Simulation summary

We ran PBEsol+DMFT on TiCr2SiC4 [P3m1] and found that its maximum dynamically screened moment of a d shell in the paramagnetic state is 0.227 Bohr magnetons, its maximum instantaneous local moment of a d shell is 1.900 Bohr magnetons and its mass enhancement m*/m is 1.236. When Ir4Ni [I4/m] is calculated with PBEsol+DMFT, the maximum dynamically screened moment of a d shell in the paramagnetic state is 0.177 Bohr magnetons, the maximum instantaneous local moment of a d shell is 1.063 Bohr magnetons and the mass enhancement m*/m is 1.178. We ran PBEsol+DMFT on CsCl-type RuSi [Pm-3m] and found that its maximum dynamically screened moment of a d shell in the paramagnetic state is 0.040 Bohr magnetons, its maximum instantaneous local moment of a d shell is 1.401 Bohr magnetons and its mass enhancement m*/m is 1.051. We ran PBEsol+DMFT on MgTaCo2 [P4/mmm] (-0.8% biaxial strain in the (001) plane) and found that its maximum dynamically screened moment of a d shell in the paramagnetic state is 0.327 Bohr magnetons, its maximum instantaneous local moment of a d shell is 1.427 Bohr magnetons and its mass enhancement m*/m is 1.575. We ran PBEsol+DMFT on Fe2NiPd [C2/m] and found that its maximum dynamically screened moment of a d shell in the paramagnetic state is 2.453 Bohr magnetons and its maximum instantaneous local moment of a d shell is 2.713 Bohr magnetons. We ran PBEsol+DMFT on CrP [I41md] and found that its maximum dynamically screened moment of a d shell in the paramagnetic state is 0.329 Bohr magnetons, its maximum instantaneous local moment of a d shell is 1.883 Bohr magnetons and its mass enhancement m*/m is 1.342. We ran PBEsol+DMFT on NbPdGe [I4/mmm] and found that its maximum dynamically screened moment of a d shell in the paramagnetic state is 0.125 Bohr magnetons, its maximum instantaneous local moment of a d shell is 1.751 Bohr magnetons and its mass enhancement m*/m is 1.111. When NiSi2 [P4/mmm] is calculated with PBEsol+DMFT, the maximum dynamically screened moment of a d shell in the paramagnetic state is 0.042 Bohr magnetons, the maximum instantaneous local moment of a d shell is 0.953 Bohr magnetons and the mass enhancement m*/m is 1.064. When NiZrO3 [R-3] ((10-10) biaxial strain, ε = +1%) is calculated with PBEsol+DMFT, the maximum dynamically screened moment of a d shell in the paramagnetic state is 1.886 Bohr magnetons and the maximum instantaneous local moment of a d shell is 1.919 Bohr magnetons. When Cu2Co2PtNi [P4/mmm] (-1% biaxial strain in the (001) plane) is calculated with PBEsol+DMFT, the maximum dynamically screened moment of a d shell in the paramagnetic state is 1.425 Bohr magnetons, the maximum instantaneous local moment of a d shell is 1.804 Bohr magnetons and the mass enhancement m*/m is 3.940. We ran PBEsol+DMFT on Mo3Si4Ge2 [C2] and found that its maximum dynamically screened moment of a d shell in the paramagnetic state is 0.066 Bohr magnetons and its maximum instantaneous local moment of a d shell is 1.693 Bohr magnetons. We ran PBEsol+DMFT on HfZr2TiN2 [Pm] and found that its maximum dynamically screened moment of a d shell in the paramagnetic state is 0.088 Bohr magnetons, its maximum instantaneous local moment of a d shell is 1.490 Bohr magnetons and its mass enhancement m*/m is 1.050. We ran PBEsol+DMFT on Nb2WZn [P4/mmm] and found that its maximum dynamically screened moment of a d shell in the paramagnetic state is 0.044 Bohr magnetons, its maximum instantaneous local moment of a d shell is 1.751 Bohr magnetons and its mass enhancement m*/m is 1.067. When CrCu3As2 [P-4m2] is calculated with PBEsol+DMFT, the maximum dynamically screened moment of a d shell in the paramagnetic state is 2.375 Bohr magnetons and the maximum instantaneous local moment of a d shell is 2.946 Bohr magnetons. We ran PBEsol+DMFT on C11b Cr2Al and found that its maximum dynamically screened moment of a d shell in the paramagnetic state is 0.267 Bohr magnetons, its maximum instantaneous local moment of a d shell is 1.949 Bohr magnetons and its mass enhancement m*/m is 1.328. We ran PBEsol+DMFT on CrCo2 [Immm] and found that its maximum dynamically screened moment of a d shell in the paramagnetic state is 0.325 Bohr magnetons, its maximum instantaneous local moment of a d shell is 2.028 Bohr magnetons and its mass enhancement m*/m is 1.571. We ran PBEsol+DMFT on LaTi2Ga2 [I4/mmm] (lattice parameters set to LaSc2Ga2 values) and found that its maximum dynamically screened moment of a d shell in the paramagnetic state is 0.651 Bohr magnetons, its maximum instantaneous local moment of a d shell is 1.746 Bohr magnetons and its mass enhancement m*/m is 1.535. When CoIr3Pt8 [C2/m] is calculated with PBEsol+DMFT, the maximum dynamically screened moment of a d shell in the paramagnetic state is 1.584 Bohr magnetons, the maximum instantaneous local moment of a d shell is 1.904 Bohr magnetons and the mass enhancement m*/m is 1.609. When ZnNi2Sb [Fm-3m] is calculated with PBEsol+DMFT, the maximum dynamically screened moment of a d shell in the paramagnetic state is 0.026 Bohr magnetons, the maximum instantaneous local moment of a d shell is 0.890 Bohr magnetons and the mass enhancement m*/m is 1.190. When Cu2Sb-type MnAlGe [P4/nmm] (at 20 GPa) is calculated with PBEsol+DMFT, the maximum dynamically screened moment of a d shell in the paramagnetic state is 1.703 Bohr magnetons and the maximum instantaneous local moment of a d shell is 2.410 Bohr magnetons. When TiSi2-type TiGe2 is calculated with PBEsol+DMFT, the maximum dynamically screened moment of a d shell in the paramagnetic state is 0.078 Bohr magnetons, the maximum instantaneous local moment of a d shell is 1.637 Bohr magnetons and the mass enhancement m*/m is 1.114. When MnGe [P6/mmm] is calculated with PBEsol+DMFT, the maximum dynamically screened moment of a d shell in the paramagnetic state is 1.813 Bohr magnetons and the maximum instantaneous local moment of a d shell is 2.543 Bohr magnetons. When MnS [I-4m2] is calculated with PBEsol+DMFT, the maximum dynamically screened moment of a d shell in the paramagnetic state is 4.782 Bohr magnetons and the maximum instantaneous local moment of a d shell is 4.804 Bohr magnetons. We ran PBEsol+DMFT on NbAgCu4 [F-43m] and found that its maximum dynamically screened moment of a d shell in the paramagnetic state is 0.217 Bohr magnetons, its maximum instantaneous local moment of a d shell is 1.843 Bohr magnetons and its mass enhancement m*/m is 1.117. We ran PBEsol+DMFT on Hf2TiSiO8 [I-4m2] (under an applied pressure of 9 GPa) and found that its maximum dynamically screened moment of a d shell in the paramagnetic state is 0.000 Bohr magnetons and its maximum instantaneous local moment of a d shell is 1.221 Bohr magnetons. We ran PBEsol+DMFT on RhSn2 [Fm-3m] and found that its maximum dynamically screened moment of a d shell in the paramagnetic state is 0.031 Bohr magnetons, its maximum instantaneous local moment of a d shell is 1.108 Bohr magnetons and its mass enhancement m*/m is 1.029. When LiInRuH6 [P312] is calculated with PBEsol+DMFT, the maximum dynamically screened moment of a d shell in the paramagnetic state is 0.055 Bohr magnetons and the maximum instantaneous local moment of a d shell is 1.297 Bohr magnetons. We ran PBEsol+DMFT on Ni3Si [Pm-3m] and found that its maximum dynamically screened moment of a d shell in the paramagnetic state is 0.075 Bohr magnetons, its maximum instantaneous local moment of a d shell is 1.002 Bohr magnetons and its mass enhancement m*/m is 1.487. We ran PBEsol+DMFT on Ti2WGe2Si4 [C222] and found that its maximum dynamically screened moment of a d shell in the paramagnetic state is 0.052 Bohr magnetons, its maximum instantaneous local moment of a d shell is 1.635 Bohr magnetons and its mass enhancement m*/m is 1.070. We ran PBEsol+DMFT on Fe6SiGe2 [P-62m] and found that its maximum dynamically screened moment of a d shell in the paramagnetic state is 1.688 Bohr magnetons, its maximum instantaneous local moment of a d shell is 2.238 Bohr magnetons and its mass enhancement m*/m is 3.487. When MgMnSn [P4/nmm] is calculated with PBEsol+DMFT, the maximum dynamically screened moment of a d shell in the paramagnetic state is 3.467 Bohr magnetons and the maximum instantaneous local moment of a d shell is 3.615 Bohr magnetons. When Ti2ZnGa3 [R-3m] (lattice parameters set to Zr2ZnGa3 values) is calculated with PBEsol+DMFT, the maximum dynamically screened moment of a d shell in the paramagnetic state is 0.300 Bohr magnetons, the maximum instantaneous local moment of a d shell is 1.696 Bohr magnetons and the mass enhancement m*/m is 1.300.